r2SCAN meta-GGA run on Ti3N2O3 (Cm), +1% equibiaxial strain in (010), other strain components zero finished: hole effective mass m_h* harmonically averaged over directions = 1.054 m_e, total energy per atom referenced to zero strain = 2.678 meV per atom, average in-plane stress (tensile positive) = 4.186 GPa
GGA-PBE run on YInGa2O6 (Cm), +2.4% [100] uniaxial strain, lateral dimensions fixed (remark: doubtful) finished: hole effective mass m_h* harmonically averaged over directions = 1.597 m_e